Al(C2H5)3 adsorbed on Al/Sc-terminated Al3Sc(111) precovered with 2.5 (MeCp) per nm², cell cross-section 2.03 nm^2 | RPBE//rev-vdW-DF2 (remark: the same calculation in rev-vdW-DF2 missed its lab check on clean surfaces; the surface itself rearranges; may include a further rebuilding of the surface) | adsorption energy (negative if bound) 0.34 eV
Mo(CO)6 adsorbed on the clean p(2×2) Si0.5Ge0.5(100) surface with buckled dimers, 0.82 intact molecules per nm² | RPBE-D3//r2SCAN+rVV10 (remark: the same calculation in r2SCAN+rVV10 missed its lab check; one random arrangement of the alloy; at best metastable, as a reacted form is lower in r2SCAN+rVV10) | adsorption energy (negative if bound) -0.46 eV
Co(CO)3(NO) on 1 ML H-capped Si(111) (one H atop each top Si), 0.87 intact molecules per nm² | RPBE-D3//r2SCAN+rVV10 (remark: not checked against measurements) | adsorption energy (negative if bound) -0.28 eV
Cl2 adsorbed on fluorinated rutile TiO2(110), with 5.2 terminal F and 5.2 bridging F per nm², coverage 0.87 per nm², intact | RPBE-D3//r2SCAN+rVV10 (remark: not checked against measurements; depends on the slab's thickness; the surface is metastable, as it has a lower form) | adsorption energy (negative if bound) -0.22 eV